## Mo1 N2 Zr1 [P-6m2]
LAK results
remark: doubtful: it includes the strain energy of another functional's geometry
E_form: -1.0 eV per atom

## Ca1 Cd1 F1 P1 [P4/nmm]
rVV10 results
E_form: -1.8 eV per atom

## Au9Ag2PdIn3 [P3m1]
MACE-MPA-0 (machine-learned potential) results
E_form: 0.0 eV per atom

## KCu4In6 [P-6m2]
DFT-LDA results
remark: doubtful: it includes the strain energy of another functional's geometry
E_form: 0.0 eV per atom

## Cd3 S2 Se1 [P3m1]
r2SCAN meta-GGA results
E_form: -0.8 eV per atom

## ReMoO6 [P4/mmm]
DFT (PBEsol) results
remark: doubtful: it includes the strain energy of another functional's geometry
E_form: -1.8 eV per atom

## Ga4 N3 P1 [P-43m]
PET-MAD-S 1.6 (machine-learned potential) results
E_form: -0.4 eV per atom

## O8 Ti1 Zr3 [Pmm2]
r2SCAN meta-GGA results
remark: doubtful: it includes the strain energy of another functional's geometry
E_form: -3.6 eV per atom

## BaCaSn2O6 [P4/mmm]
DFT (PBEsol) results
remark: doubtful: it includes the strain energy of another functional's geometry
E_form: -2.2 eV per atom

## Cu1 La1 Nd1 O4 [I4mm]
DFT (PBEsol) results
remark: doubtful: the run may have ended in a false, metastable or unconverged electronic or spin state
E_form: -2.7 eV per atom

## Sc3InO6 [R3]
MACE-MPA-0 (machine-learned potential) results
E_form: -3.2 eV per atom

## Mo1 S4 W1 [P-6m2]
rev-vdW-DF2 results
E_form: -1.0 eV per atom

## S8 Sn2 Ti1 Zr1 [P2/m]
r²SCAN+rVV10 results
remark: doubtful: it includes the strain energy of another functional's geometry
E_form: -1.1 eV per atom

## Al1 F6 Li1 Zn1 [P-31c]
DFT (PBE) results
E_form: -3.0 eV per atom

## Li1 Mn1 Pd2 [Fm-3m]
MACE-MPA-0 (machine-learned potential) results
E_form: -0.4 eV per atom

## S4 Ti1 Zr1 [P-4m2]
DFT (PBE) results
E_form: -1.1 eV per atom